| crystal | space group | case | theory | remark | result |
|---|---|---|---|---|---|
| beta′-As2Te3 | - | - | r²SCAN + SOC | The undoped crystal's own electrons and holes change the coefficient by 10 μV/K or more up to 10¹⁹ per cm³ at 600 K and up to 10²⁰ at 900 K, and the second set's often at heavier doping and lower temperature too. Those values, of which some even have their sign reversed, hang on the gap, and on giving electrons and holes the same relaxation time. r2SCAN usually makes a gap too narrow. In the DFT code and without spin-orbit coupling, HSE06 gives these bands a gap of 0.62 eV | intrinsic S at T = 300 K along the principal axis with the smallest σ 147 μV K⁻¹; intrinsic S at T = 600 K along the principal axis with the smallest σ 111 μV K⁻¹; intrinsic S at T = 900 K along the principal axis with the smallest σ 81 μV K⁻¹ |
| Y3Mg2Sb3O14 | R-3m | - | r2SCAN | has imaginary modes | maximum imaginary frequency in the phonon spectrum (given as negative) -108 cm-1; frequency of the highest phonon mode 833 cm-1 |
| layered hexagonal MgMoN2 | - | n-type carriers | HSE06 + SOC | - | Seebeck coefficient α for a doping density of 1e+18/cm³ at 600 K -659 μV K⁻¹; Seebeck coefficient α for a doping density of 1e+19/cm³ at 600 K -461 μV K⁻¹; Seebeck coefficient α for a doping density of 1e+20/cm³ at 600 K -263 μV K⁻¹; Seebeck coefficient α for a doping density of 1e+21/cm³ at 600 K -79 μV K⁻¹ |
| CsFe(SeO4)2 | P-3m1 | - | r²SCAN+U | has imaginary modes | maximum imaginary frequency in the phonon spectrum (given as negative) -128 cm-1; frequency of the highest phonon mode 998 cm-1 |